With HSE12, we obtain for the neutral Se self-interstitial (Se_i) in Pd3PtSe8 (space group No. 12) (36 atoms per supercell) a density of states within about 0.4 eV of the Fermi level of 0.243 states/eV per atom.